Simulation summary

## Sc2NiRh [P4/mmm]
r²SCAN results
⟨q<sub>Bader</sub>⟩(Sc): 1.53 e
⟨q<sub>Bader</sub>⟩(Ni): -1.43 e
⟨q<sub>Bader</sub>⟩(Rh): -1.63 e

## FePdP6 [C2/m]
r²SCAN results
⟨q<sub>Bader</sub>⟩(Fe): 0.35 e
⟨q<sub>Bader</sub>⟩(Pd): -0.01 e
⟨q<sub>Bader</sub>⟩(P): -0.06 e

## Ag1 Au3 Zn5 [P6<sub>3</sub>/mcm]
r²SCAN results
⟨q<sub>Bader</sub>⟩(Ag): -0.03 e
⟨q<sub>Bader</sub>⟩(Au): -0.82 e
⟨q<sub>Bader</sub>⟩(Zn): 0.50 e

## Ag1 F6 In1 Mg1 [P4<sub>2</sub>nm]
r²SCAN results
⟨q<sub>Bader</sub>⟩(Ag): 0.80 e
⟨q<sub>Bader</sub>⟩(Mg): 1.80 e
⟨q<sub>Bader</sub>⟩(In): 2.21 e
⟨q<sub>Bader</sub>⟩(F): -0.80 e

## Mg1 Mo2 O10 P2 [P-1]
r2SCAN+U results
⟨q<sub>Bader</sub>⟩(Mg): 1.77 e
⟨q<sub>Bader</sub>⟩(Mo): 2.42 e
⟨q<sub>Bader</sub>⟩(P): 3.90 e
⟨q<sub>Bader</sub>⟩(O): -1.44 e

## F1 Nb3 O7 [Cm]
r²SCAN results
⟨q<sub>Bader</sub>⟩(Nb): 2.91 e
⟨q<sub>Bader</sub>⟩(O): -1.14 e
⟨q<sub>Bader</sub>⟩(F): -0.74 e

## Bi1 Ni1 O3 [P2<sub>1</sub>/m]
r2SCAN+U results
⟨q<sub>Bader</sub>⟩(Bi): 2.20 e
⟨q<sub>Bader</sub>⟩(Ni): 1.33 e
⟨q<sub>Bader</sub>⟩(O): -1.18 e

## Bi3 I2 O4 Tl1 [Amm2]
r²SCAN results
⟨q<sub>Bader</sub>⟩(Tl): 0.70 e
⟨q<sub>Bader</sub>⟩(Bi): 1.83 e
⟨q<sub>Bader</sub>⟩(O): -1.23 e
⟨q<sub>Bader</sub>⟩(I): -0.63 e

## Al1 Au2 Zr1 [Fm-3m]
r²SCAN results
⟨q<sub>Bader</sub>⟩(Au): -1.53 e
⟨q<sub>Bader</sub>⟩(Zr): 1.77 e
⟨q<sub>Bader</sub>⟩(Al): 1.30 e

## C4 Ti8 Zn1 [C2/m]
r²SCAN results
⟨q<sub>Bader</sub>⟩(Ti): 1.29 e
⟨q<sub>Bader</sub>⟩(Zn): -1.24 e
⟨q<sub>Bader</sub>⟩(C): -2.26 e

## SrGa2Sb2 [R-3m]
r2SCAN+rVV10 results
⟨q<sub>Bader</sub>⟩(Sr): 1.39 e
⟨q<sub>Bader</sub>⟩(Ga): 0.30 e
⟨q<sub>Bader</sub>⟩(Sb): -1.00 e

## Mn2 Na1 O4 [Pnma]
r2SCAN+U results
⟨q<sub>Bader</sub>⟩(Na): 0.88 e
⟨q<sub>Bader</sub>⟩(Mn): 1.90 e
⟨q<sub>Bader</sub>⟩(O): -1.17 e

## In1 Sc1 Zr2 [P4/mmm]
r²SCAN results
⟨q<sub>Bader</sub>⟩(Sc): 1.19 e
⟨q<sub>Bader</sub>⟩(Zr): 0.25 e
⟨q<sub>Bader</sub>⟩(In): -1.70 e

## Fe1 Ge1 Y1 [I4/mmm]
r²SCAN results
⟨q<sub>Bader</sub>⟩(Y): 1.51 e
⟨q<sub>Bader</sub>⟩(Fe): 0.04 e
⟨q<sub>Bader</sub>⟩(Ge): -1.55 e

## C18H36La2O18S6 [P-1]
r2SCAN+rVV10 results
⟨q<sub>Bader</sub>⟩(La): 2.34 e
⟨q<sub>Bader</sub>⟩(H): 0.26 e
⟨q<sub>Bader</sub>⟩(C): 0.51 e
⟨q<sub>Bader</sub>⟩(O): -1.28 e
⟨q<sub>Bader</sub>⟩(S): -0.02 e

## Ba1 Ga1 P1 Rh2 [I4mm]
r²SCAN results
⟨q<sub>Bader</sub>⟩(Ba): 1.30 e
⟨q<sub>Bader</sub>⟩(Rh): -0.44 e
⟨q<sub>Bader</sub>⟩(Ga): 0.02 e
⟨q<sub>Bader</sub>⟩(P): -0.45 e

## GeSe2F5 [C2/m]
r2SCAN+rVV10 results
⟨q<sub>Bader</sub>⟩(Ge): 2.81 e
⟨q<sub>Bader</sub>⟩(Se): 0.44 e
⟨q<sub>Bader</sub>⟩(F): -0.74 e

## K2 Se4 Si1 Zn1 [Fddd]
r2SCAN+rVV10 results
⟨q<sub>Bader</sub>⟩(K): 0.84 e
⟨q<sub>Bader</sub>⟩(Zn): 0.81 e
⟨q<sub>Bader</sub>⟩(Si): 2.23 e
⟨q<sub>Bader</sub>⟩(Se): -1.18 e

## Y2ScSn2 [P4/mbm]
r²SCAN results
⟨q<sub>Bader</sub>⟩(Y): 1.49 e
⟨q<sub>Bader</sub>⟩(Sc): 0.96 e
⟨q<sub>Bader</sub>⟩(Sn): -1.97 e

## LaAlTe3 [C2/m]
r2SCAN+rVV10 results
⟨q<sub>Bader</sub>⟩(La): 1.75 e
⟨q<sub>Bader</sub>⟩(Al): 1.99 e
⟨q<sub>Bader</sub>⟩(Te): -1.25 e

## Cl6 Cu1 Rb1 V1 [C2]
r2SCAN+U+rVV10 results
⟨q<sub>Bader</sub>⟩(Rb): 0.89 e
⟨q<sub>Bader</sub>⟩(Cu): 1.02 e
⟨q<sub>Bader</sub>⟩(V): 1.78 e
⟨q<sub>Bader</sub>⟩(Cl): -0.62 e

## Co3 Cu3 Se8 [R-3m]
r²SCAN results
⟨q<sub>Bader</sub>⟩(Cu): 0.48 e
⟨q<sub>Bader</sub>⟩(Co): 0.60 e
⟨q<sub>Bader</sub>⟩(Se): -0.40 e

## P2 Pd13 [P-1]
r²SCAN results
⟨q<sub>Bader</sub>⟩(Pd): -0.06 e
⟨q<sub>Bader</sub>⟩(P): 0.36 e

## Na1 O6 Pu1 Sr2 [P2<sub>1</sub>/c]
r2SCAN+U results
⟨q<sub>Bader</sub>⟩(Na): 0.88 e
⟨q<sub>Bader</sub>⟩(Sr): 1.64 e
⟨q<sub>Bader</sub>⟩(Pu): 2.69 e
⟨q<sub>Bader</sub>⟩(O): -1.14 e

## La2 Pd3 Sc1 Sn4 [P-4m2]
r²SCAN results
⟨q<sub>Bader</sub>⟩(La): 1.57 e
⟨q<sub>Bader</sub>⟩(Sc): 1.51 e
⟨q<sub>Bader</sub>⟩(Pd): -1.04 e
⟨q<sub>Bader</sub>⟩(Sn): -0.38 e

## Ga3 Ge1 Ni1 Y1 [I4mm]
r²SCAN results
⟨q<sub>Bader</sub>⟩(Y): 1.62 e
⟨q<sub>Bader</sub>⟩(Ni): -0.68 e
⟨q<sub>Bader</sub>⟩(Ga): -0.02 e
⟨q<sub>Bader</sub>⟩(Ge): -0.88 e

## Co2 O24 P6 Ti3 V1 [P1]
r2SCAN+U results
⟨q<sub>Bader</sub>⟩(Co): 1.45 e
⟨q<sub>Bader</sub>⟩(Ti): 2.41 e
⟨q<sub>Bader</sub>⟩(V): 2.08 e
⟨q<sub>Bader</sub>⟩(P): 3.91 e
⟨q<sub>Bader</sub>⟩(O): -1.49 e

## Ca1 Ga2 Ir2 [P4/nmm]
r²SCAN results
⟨q<sub>Bader</sub>⟩(Ca): 1.46 e
⟨q<sub>Bader</sub>⟩(Ir): -1.23 e
⟨q<sub>Bader</sub>⟩(Ga): 0.50 e

## Al1 Gd3 O6 [Cmc2<sub>1</sub>]
r²SCAN results
⟨q<sub>Bader</sub>⟩(Gd): 2.15 e
⟨q<sub>Bader</sub>⟩(Al): 2.54 e
⟨q<sub>Bader</sub>⟩(O): -1.50 e

## C9H13N5S2 [P-1]
r2SCAN+rVV10 results
⟨q<sub>Bader</sub>⟩(C): 0.49 e
⟨q<sub>Bader</sub>⟩(H): 0.18 e
⟨q<sub>Bader</sub>⟩(N): -1.32 e
⟨q<sub>Bader</sub>⟩(S): -0.11 e

## C6H6N4O3Pb [P21/c]
r2SCAN+rVV10 results
⟨q<sub>Bader</sub>⟩(Pb): 1.50 e
⟨q<sub>Bader</sub>⟩(C): 0.46 e
⟨q<sub>Bader</sub>⟩(O): -1.27 e
⟨q<sub>Bader</sub>⟩(N): -0.52 e
⟨q<sub>Bader</sub>⟩(H): 0.28 e

## C<sub>17</sub>H<sub>16</sub>O<sub>2</sub> [P-1]
r2SCAN+rVV10 results
⟨q<sub>Bader</sub>⟩(C): 0.09 e
⟨q<sub>Bader</sub>⟩(H): 0.05 e
⟨q<sub>Bader</sub>⟩(O): -1.18 e